## overall reaction MoCl5(g) + (5/4) SiH4(g) → Mo(s) + (5/4) SiCl4(g) + (5/2) H2(g)
ωB97M-V with measured sublimation enthalpies results
remark: this method missed its lab check
reaction enthalpy at 298 K: -5.14 eV

## baddeleyite (ZrO2), Ga–Ta complex (Ga_Zr–Ta_Zr), charge 0, atom: Ga with 6 O at 1.92 to 2.22 Å, part of the defect
r2SCAN ΔSCF results
remark: such values missed their lab check, which had only other elements
core-level Ga 2p binding-energy shift (relative to Ga on Zr's site at charge -1): 0.14 eV
initial-state part of the Ga 2p shift (relative to Ga on Zr's site at charge -1): 0.14 eV
final-state (screening) part of the Ga 2p shift (relative to Ga on Zr's site at charge -1): 0.00 eV

## diffusion of the pair of substitutional P and a vacancy on Al sites along the Σ5 (310)[001] symmetric tilt grain boundary in θ-CuAl2
GGA-PBEsol results
remark: not checked against measurements
segregation energy from the same defect in bulk CuAl2 (negative if bound): -1.36 eV

## PtSe2-supported SnSSe layer (S-Sn-Se bottom to top) in AbC CbA registry, anion positions in capital letters, lowest plane first, strained to remove the lattice mismatch
HSE06-D3(BJ) on r2SCAN+rVV10 geometries results
remark: not checked against measurements
electrostatic potential step (vacuum above minus below): 356.4 mV

## ScAl3 (Pm-3m), Mg_Sc at the (111) APB, displacement vector 1/2[1-10], relative to its bulk site
PBEsol on rescaled r2SCAN geometries (VASP) results
remark: not checked against measurements; the reference site may not be converged
site energy (1.2 Å from the fault's middle, beside 11 Al and 1 Sc): -0.485 eV
site energy (3.5 Å from the fault's middle, beside 12 Al): -0.174 eV

## ZrHfO4 (Cmmm), Na-for-Hf substitution (Na_Hf)
r²SCAN results
remark: this charge state isn't settled
Bader charge of the Na atom (defect charge +1): 0.87 e

## Ti3SiC2 (P6_3/mmc), Ca-for-Si substitution (Ca_Si)
r²SCAN results
remark: not checked against measurements
solution energy (against bulk Ca and bulk Si): 2.81 eV

## amorphous Ga-Zn oxide (Ga:Zn = 1:5), O atom (bonded to 1 Ga and 2 Zn; 2.57 Å from the defect) at interstitial H (charge -1; as H on metal; nearest metals Zn at 1.6 Å, Zn at 1.6 Å, Zn at 2.8 Å, Zn at 2.9 Å and Zn at 3.2 Å)
HSE06 on r2SCAN geometries results
remark: such values missed their lab check; a learned potential made the glass; usually not the lowest form at this charge; includes a lasting rearrangement of the glass
quadrupole coupling C_Q of ¹⁷O: 4.93 MHz

## HfO2 (Pca2_1), La–vacancy complex (La_Hf–V_O), charge 0, spin 1/2, on the O site with 3 Hf at a mean 2.10 Å, about C1 symmetry, nucleus: La with 7 O at 2.30 to 2.82 Å, part of the defect, 3.68 Å from the atom with the most spin
DD-PBE0 on HSE06 geometries results
remark: the electron may be partly the host's own
net spin on the atom (in its Voronoi cell): 0.205 electrons

## AsH3 adsorbed on fluorinated rutile TiO2(110) with 5.2 terminal and 5.2 bridging F per nm², associative (non-dissociative) adsorption at 0.87 nm⁻²
RPBE-D3//r2SCAN+rVV10 results
remark: not checked against measurements; depends on the slab's thickness; the surface is metastable, as it has a lower form
adsorption energy (negative if bound): -0.22 eV

## vacant O site near the interface of the ZrO2/SiO2 stack on the (001) face of Si, in amorphous ZrO2, 4.7 Å away from interface 3, which is the second interface between SiO2 and ZrO2, with 3 bonds to Zr
TASK results
remark: one site in one model; one charge is only metastable; the glass itself may hold the carrier; the defect moves or rebonds away from this site; not converged with the cell's size; a lower structure may be missing; the same calculation in HSE06 missed its lab check
transition level above valence band of Si (+2/-1): 1.16 eV

## Ge(100)-(2×1):H,SH (one of each per dimer, SH at the same end of every dimer in a row), band of the bend of SH bonded to Ge (2 modes per cell) at the reacting site after the step S-H* + Hf(NMe2)4 → S-Hf(NMe2)3* + HNMe2, computational cell 1.3 nm² in area
GGA-PBEsol results
remark: not checked against measurements; the product may have lower forms; rough, from few k-points
infrared intensity (per cell, summed over both in-plane directions): 310 km/mol

## Al(CH3CH(CH2)CH3)F2 adsorbed on Al-terminated NiAl(100)
detailed balance with unit sticking on RPBE//rev-vdW-DF2 results
remark: the same calculation in rev-vdW-DF2 missed its lab check on binding energies
log10 of the desorption rate constant in s⁻¹ (200 °C): 0.1
log10 of the desorption rate constant in s⁻¹ (300 °C): 3.2
log10 of the desorption rate constant in s⁻¹ (400 °C): 5.4

## CoSi2 (Fm-3m), vacancies created by randomly removing Si atoms, defect site fraction 12.1/100 overall, 18% on Si sites, FM initial guess, static ions, mean over x, y and z, σ = σ_↑ + σ_↓
r2SCAN + Kubo-Greenwood on PBEsol geometries results
remark: spin mixing could raise it; the true value may be far higher, owing to localization; the lattice partly rebuilt itself on relaxing; a cell changed shape, which a film might not allow; not fully relaxed; this functional tends to overestimate metals' moments
residual resistivity: 311 μΩ cm
residual resistivity per defect concentration: 26 μΩ cm per % of sites

## WC (P-6m2), free-standing 1.28 nm thick (0001) film, 9 atomic layers, both faces W-terminated, with 6.8 N atoms/nm² adsorbed in an ordered layer on the top face, 300 K, current along [1-100]
RPBE on rescaled r2SCAN geometries results
remark: not checked against measurements
ballistic conductance per width (Fermi level shifted by -0.2 eV): 7.45 G₀/nm
ballistic conductance per width (Fermi level shifted by -0.1 eV): 7.19 G₀/nm
ballistic conductance per width (Fermi level shifted by +0.1 eV): 6.85 G₀/nm
ballistic conductance per width (Fermi level shifted by +0.2 eV): 5.66 G₀/nm

## thermal ALD of MoSi2 on Si-terminated tetragonal MoSi2(112) from MoH2Cp2, then SiH4, doses: 10 Pa for 2 s then 100 Pa for 10 s, with 5 s purges
a mean-field microkinetic model on optB88-vdW//rev-vdW-DF2 (worse than guessing on published processes) results
remark: this model missed its lab check; growth from the precursor alone may be false; the model has no sink for the precursor's carbon, so any that stays limits growth; saturation is unsure, as dense layers rebuild the surface; no growth of MoSi2; that may be false, as this functional puts deposition too far uphill; not yet steady
net Mo growth per cycle (100 °C): 0.00 atoms/nm²
net Si growth per cycle (100 °C): 0.00 atoms/nm²

## amorphous silicon oxycarbide with 9% C and no H (modelled as Si42C10O64), reaction Si-C + H2S → Si-SH + H-C of one molecule with one Si-C bond, mean over 3 typical bonds
rev-vdW-DF2 on r2SCAN+rVV10 geometries results
remark: barely checked against measurements; the glass is a bond-switching model; probably about 0.2 eV too low, to judge by coupled cluster on molecules; many such bonds gave no path
transition-state energy (relative to the free gas and the empty glass): 2.66 eV
activation barrier (from the molecule's lowest state beside the bond): 3.08 eV

## adsorption structure of SiF4 on bare, non-hydroxylated β-Ga2O3(010), associative (non-dissociative) adsorption at 0.73 nm⁻²
r2SCAN+rVV10 results
remark: not checked against measurements; the surface is metastable, as it has a lower form; at best metastable, as a reacted form is lower in r2SCAN+rVV10
adsorption energy (negative if bound): -2.26 eV

## bare TiN(100) surface, C atom (in C2H5; bonded to 2 H and C, and to Ti of the surface) of the adsorbed product of the step ZnEt2 → ZnEt* + Et*, coverage 0.86 × 10¹⁴ cm⁻²
r2SCAN on r2SCAN+rVV10 geometries results
remark: the product may have lower forms
Bader charge of C (ground state): -0.37 e
Bader charge of C (with the core hole, counting its charge): -1.14 e
adsorbate's gain of Bader electrons with the core hole (which overstates the charge transfer): 0.58

## AlRu (Pm-3m), randomly distributed substitutional Sn on Al sites, Al-site fraction 24%, overall site fraction 11.8/100
GGA-PBEsol results
density: 8.92 g/cm³
volume change from the perfect crystal with as many sites (uncertain by 0.5 points or more): 5.6 %

## Co diffusion along the coincidence interface between Cu (111) and the Al-terminated (0001) face of α-Al2O3, commensurate 13:4 interface supercell, rotated 13.9°, Al2O3 strained -4.2%/-4.2%
RPBE results
remark: the same calculation in r2SCAN missed its lab check; an idealized interface; the cell's two interfaces act on each other across the thin layer
segregation energy from its most stable site in bulk Cu (negative if bound): -0.38 eV

## the aqueous oxidation of the Si-B bond of SiH2(OH)-BH3⁻ (a cluster model of boron-doped silicon) by peracetic acid with HF, 3 further explicit waters, etchant at 1 mol/L, its parts already together, one-step oxidation
LC-ωPBE-D3(BJ)/SMD//B3LYP-D4 results
remark: this method missed its lab check; the change with temperature is unreliable; another of the molecules may react from a side branch more easily
log10 of the Eyring rate per bond in s⁻¹ (80 °C, 1 mol/L of preassociated etchant): -6.4

## solid Cr(C12H18)(CO)3 (C12H18 has SMILES Cc1c(C)c(C)c(C)c(C)c1C), molecular crystal, space group Pbca, 8 formula units per primitive cell
r2SCAN-D4//rev-vdW-DF2 results
remark: the same calculation in rev-vdW-DF2 missed its lab check on differences between like compounds
static sublimation energy (no vibrations): 116.7 kJ/mol
sublimation enthalpy at 298 K: 111.9 kJ/mol
D4 dispersion part of the static sublimation energy: 66.3 kJ/mol

## dangling bond of N3≡Si• type near the Si3N4 interface with both polar faces of Al0.25Ga0.75N, 1.0 Å into the amorphous Si3N4 from interface 2, the N face, (000-1), of Al0.25Ga0.75N against Si3N4, total charge 0, reaction: Si-H + HCl → Si-Cl + H2
r²SCAN results
remark: one path at one site in one model; not checked against measurements
forward barrier: 0.63 eV
reverse barrier: 0.71 eV
reaction energy (final less initial state): -0.08 eV

## alpha-Al2O3 (R-3c), C on Al's site next to a vacancy of Al, charge +1, spin 3/2, about C1 symmetry, nucleus: O with 4 Al at 1.86 to 2.04 Å, 9.98 Å from the atom with the most spin
r2SCAN on HSE06 geometries results
remark: a state with opposed spins is lower; the ground state is unsure; in a test radical the isotropic part was over 25% off the all-electron value
isotropic ¹⁷O hyperfine coupling a: -10.4 MHz
axial ¹⁷O hyperfine coupling b (A∥ = a + 2b): -8.07 MHz

## wurtzite GaN (P6_3mc), Mn–Sc complex (Mn_Ga–Sc_Ga), charge +2, spin 1, about Cs symmetry, nucleus: Ga with 4 N at 1.92 to 2.06 Å, 3.27 Å from the atom with the most spin, mean of 2 alike
PBEsol on HSE06 geometries results
remark: the isotropic part lacks core polarization
isotropic ⁶⁹Ga hyperfine coupling a: 27.6 MHz
axial ⁶⁹Ga hyperfine coupling b (A∥ = a + 2b): 1.99 MHz

## reaction Hf(N(CH3)2)3(Cp)* → Hf(CH3NCH2)(N(CH3)2)2(Cp)* + H* on Hf/N-terminated HfN(100)
rev-vdW-DF2 results
remark: this method missed its lab check
activation barrier from the adsorbed reactant: 1.14 eV
energy of the transition state relative to the gas-phase reactant: -1.21 eV

## diffusion of the pair of substitutional S and a vacancy on Co sites along the coincidence interface of Si-terminated CoSi2(111) with Ta-terminated WC-type TaN(0001), commensurate 7:12 interface supercell, rotated 10.9°, TaN strained -2.2%/-2.2%
r²SCAN results
remark: this method missed its lab check; an idealized interface; the defect's lowest form includes an antisite, and might come apart
segregation energy from the same defect in bulk CoSi2 (negative if bound): -1.31 eV

## amorphous Ga-Zn oxide (Ga:Zn = 2:1), O atom (bonded to 1 Ga and 2 Zn; to 2 Ga and 2 Zn without the defect; 2.51 Å from the defect) at an O vacancy with one H 3.0 Å away (charge -1; as H on metal; the missing O was bonded to 2 Ga and 2 Zn; the metals nearest to the vacant site are Ga at 1.1 Å, Ga at 1.7 Å, Zn at 2.5 Å, Ga at 3.2 Å and Zn at 3.4 Å)
LAK on r2SCAN geometries results
remark: such values missed their lab check; a learned potential made the glass; metals trap two of the electrons; includes a lasting rearrangement of the glass
quadrupole coupling C_Q of ¹⁷O: 4.26 MHz

## an adlayer of CH3C on Ir(100), 1.19 nm² cell
r2SCAN+rVV10//rev-vdW-DF2 results
remark: at best metastable in rev-vdW-DF2; a forced packing, past saturation
mean formation energy per adsorbate (11.8 per nm², against CH4(g) and H2(g)): 2.01 eV

## polar Pca2₁ phase of Hf0.25Zr0.75O2 with 6.25 cat.% Si, stress-free, Zr23Hf7Si2O64 SQS supercell, one configuration
r2SCAN+rVV10 results
remark: a more distorted form of the stress-free polar phase is lower
effective coordination number of Si: 5.2
mean bond length of Si: 1.794 Å
effective coordination number of Zr: 6.4
mean bond length of Zr: 2.131 Å
effective coordination number of Hf: 6.3
mean bond length of Hf: 2.110 Å

## a-Ga-Zn-O (cation ratio Ga:Zn = 1:2), Ga atom (bonded to 4 O; 3.34 Å from the defect) at an O vacancy holding one H (charge +1; as H on metal; the missing O was bonded to 1 Ga and 3 Zn; nearest metals Ga at 1.8 Å, Zn at 2.3 Å, Zn at 2.4 Å, Zn at 2.5 Å and Zn at 3.6 Å)
r²SCAN results
remark: not checked against measurements; a learned potential made the glass; without the cell's charged background, about 0.2 eV higher per unit of positive charge; with the core hole its sign may differ
initial-state Ga 1s binding-energy shift (relative to its element's mean in the defect-free film): 0.20 eV
initial-state Ga 1s binding-energy shift (relative to the same atom without the defect): -0.10 eV